Computed values

Q: What does LDA give for 4Hb-tantalum diselenide?
A: The electronic DOS in a window of about ±0.4 eV centered on the Fermi energy is 0.564 states/eV per atom.

Q: What does SCAN give for Pt3S4Se4Sn (P3m1, No. 156) (at 2 GPa)?
A: The electronic DOS in a window of about ±0.4 eV centered on the Fermi energy is 0.118 states/eV per atom.

Task: estimate the HSE12s result for ZrMo3S6Te2 (P3m1).
Answer: electronic DOS in a window of about ±0.4 eV centered on the Fermi energy 0.148 states/eV per atom

Task: estimate the PBEsol result for 5H-BaCrO3 (remark: not the ground state).
Answer: electronic DOS in a window of about ±0.4 eV centered on the Fermi energy 0.475 states/eV per atom, spin polarization near the Fermi level 82.80 % and maximum local spin moment 1.792 Bohr magnetons

Q: What does rMS-RPBEl give for CmPd3 (Pm-3m, No. 221)?
A: The electronic DOS in a window of about ±0.4 eV centered on the Fermi energy is 0.681 states/eV per atom and the maximum local spin moment is 6.943 Bohr magnetons.

Task: estimate the r2SCAN result for HfO4Ta (P4/nmm, No. 129) (remark: doubtful: the average over energy may be far from the value at the Fermi level itself, and can even change the other way).
Answer: electronic DOS in a window of about ±0.4 eV centered on the Fermi energy 0.658 states/eV per atom

Task: estimate the LDA result for CSi7Sn4 (P3m1, No. 156).
Answer: electronic DOS in a window of about ±0.4 eV centered on the Fermi energy 0.158 states/eV per atom

Task: estimate the LDA result for Fe5Ge7 (I4mm, No. 107).
Answer: electronic DOS in a window of about ±0.4 eV centered on the Fermi energy 0.774 states/eV per atom, spin polarization near the Fermi level -38.45 % and maximum local spin moment 1.398 Bohr magnetons

Task: estimate the WC result for AgCuTi (P6/mmm, No. 191).
Answer: electronic DOS in a window of about ±0.4 eV centered on the Fermi energy 0.755 states/eV per atom

Task: estimate the r2SCAN result for AgGe2Te3 (C2/m) (C2/m order).
Answer: electronic DOS in a window of about ±0.4 eV centered on the Fermi energy 0.376 states/eV per atom and energy difference ΔE with respect to the Immm ordered configuration -0.137 meV/atom

Q: What does HSE06 give for CoMnNi14 (Amm2, No. 38) (-2.4% uniaxial strain along [010])?
A: The electronic DOS in a window of about ±0.4 eV centered on the Fermi energy is 0.305 states/eV per atom, the spin polarization near the Fermi level is -26.11 % and the maximum local spin moment is 3.808 Bohr magnetons.

Q: What does PBEsol+D3(BJ) give for Au2GeO3 (P21/m, No. 11)?
A: The electronic DOS in a window of about ±0.4 eV centered on the Fermi energy is 0.160 states/eV per atom.

Task: estimate the vdW-DF2 result for HfTa2VS8 (P2/m).
Answer: electronic DOS in a window of about ±0.4 eV centered on the Fermi energy 0.454 states/eV per atom, spin polarization near the Fermi level 32.71 % and maximum local spin moment 1.489 Bohr magnetons

Q: What does LDA+SOC give for LuB12 (Fm-3m)?
A: The electronic DOS in a window of about ±0.4 eV centered on the Fermi energy is 0.074 states/eV per atom.

Task: estimate the PBEsol result for UGeO4 (I41/amd) (remark: doubtful).
Answer: electronic DOS in a window of about ±0.4 eV centered on the Fermi energy 0.932 states/eV per atom and spin polarization near the Fermi level 97.46 %

Task: estimate the rVV10 result for Al5Co6Ti (Cmmm, No. 65).
Answer: electronic DOS in a window of about ±0.4 eV centered on the Fermi energy 0.615 states/eV per atom